Computed values

Task: estimate the TASK on r2SCAN+rVV10 geometries result for hexagonal 2H-WS2 (P63/mmc) with S sites 2.08% occupied by Ge (7.7×10²⁰ dopants/cm³) (bulk, neutral dopants in a periodic supercell, pristine r2SCAN+rVV10 lattice constants, 3m site symmetry, SOC neglected) (remark: not checked against measurements; another form is close in energy, and other methods may prefer it).
Answer: energy of the conduction-band valley on the K→H line at 0.25 of its length relative to the CB minimum, undoped host 0.023 eV and change on doping of the conduction-band valley energy at 0.25 from K to H relative to E_C 0.033 eV